12.5 cat.% La + 6.25 cat.% Ti co-doped tetragonal ZrO₂ (P42/nmc) with compensating O vacancies on 3.12% of O sites, unstressed, disorder represented by a single Zr₂₆La₄Ti₂O₆₂ quasirandom cell / r²SCAN (remark: not checked against measurements; the tetragonal cell is distorted, and is tetragonal only on average) / shortest lattice parameter of the pseudocubic cell: 5.160 Å / intermediate pseudocubic lattice constant: 5.202 Å / longest cell edge in the pseudocubic setting: 5.205 Å
monoclinic Hf₀.₅Zr₀.₅O₂, space group P21/c, doped with lanthanum (6.25% of cation sites) and containing 1.56% compensating oxygen vacancies, in-plane lattice fixed to the polar phase's (111) plane at +2% biaxial strain, most stable orientation of this phase, one Hf₁₅Zr₁₅La₂O₆₃ special quasirandom structure / r²SCAN (remark: not checked against measurements) / shortest lattice parameter of the pseudocubic cell: 5.008 Å / intermediate pseudocubic lattice constant: 5.172 Å / longest cell edge in the pseudocubic setting: 5.353 Å
monoclinic (P21/c) ZrO2 with N on 6.25% of the anion sites and compensating vacancies on 3.12% of the O sites, stress-free, Zr32O58N4 cell / r2SCAN+rVV10 (remark: not checked against measurements) / shortest lattice parameter of the pseudocubic cell: 5.160 Å / intermediate pseudocubic lattice constant: 5.212 Å / longest cell edge in the pseudocubic setting: 5.323 Å
monoclinic (P21/c) ZrO2 with Ge on 12.5% of the cation sites, with the dopants filling adjacent cation planes in turn, normal to the polar phase's b axis, stress-free, Zr28Ge4O64 cell / LDA (remark: not checked against measurements; the monoclinic phase is strongly distorted) / shortest lattice parameter of the pseudocubic cell: 5.044 Å / intermediate pseudocubic lattice constant: 5.084 Å / longest cell edge in the pseudocubic setting: 5.298 Å
antipolar o-ZrO₂ (Pbca) with 3.12% Ba cation substitution compensated by 1.56% vacancies on the O sublattice, in-plane lattice fixed to the polar phase's (001) plane at -2% biaxial strain, most stable orientation of this phase, one Zr₃₁BaO₆₃ special quasirandom structure / r2SCAN+rVV10 (remark: not checked against measurements) / shortest lattice parameter of the pseudocubic cell: 4.961 Å / intermediate pseudocubic lattice constant: 5.186 Å / longest cell edge in the pseudocubic setting: 5.291 Å
ZrO₂ with the monoclinic P21/c structure and dual cation substitution by Ga (6.25%) and Ta (6.25%), unstressed, disorder represented by a single Zr₂₈Ga₂Ta₂O₆₄ quasirandom cell / PBEsol (remark: not checked against measurements) / shortest lattice parameter of the pseudocubic cell: 5.105 Å / intermediate pseudocubic lattice constant: 5.168 Å / longest cell edge in the pseudocubic setting: 5.299 Å
La,H-codoped t-ZrO₂ (P42/nmc) with 6.25% La on the cation sublattice and 3.12% H on the anion sublattice, unstressed, disorder represented by a single Zr₃₀La₂O₆₂H₂ quasirandom cell / HSE06 (remark: not checked against measurements) / shortest lattice parameter of the pseudocubic cell: 5.108 Å / intermediate pseudocubic lattice constant: 5.119 Å / longest cell edge in the pseudocubic setting: 5.227 Å
cation-anion co-doped Hf₀.₅Zr₀.₅O₂ (La on 12.5% of metal sites, F on 6.25% of anion sites) in the antipolar orthorhombic Pbca phase, unstressed, disorder represented by a single Hf₁₄Zr₁₄La₄O₆₀F₄ quasirandom cell / r²SCAN (remark: not checked against measurements) / shortest lattice parameter of the pseudocubic cell: 5.126 Å / intermediate pseudocubic lattice constant: 5.184 Å / longest cell edge in the pseudocubic setting: 5.312 Å